FeNiSbBr [No. 156] was studied in PET-OMat-S (machine-learned potential) (remark: doubtful: it relaxed to a cell whose proportions differ from the given one's by over 8%), where its E_form equals 0.13 eV per atom.

CdZnO2 [No. 115] was studied in DFT (PBE), where its E_form equals -1.18 eV per atom.

Within DFT (r2SCAN), CrMnO4 [No. 65] (remark: doubtful: it includes the strain energy of another functional's geometry) is found to have an E_form of -2.05 eV per atom.

Hf2Se3Te [P-3m1] (P-3m1 order with 25% unlike pairs) was studied in PBE+D3(BJ), where its E_form equals -1.20 eV per atom.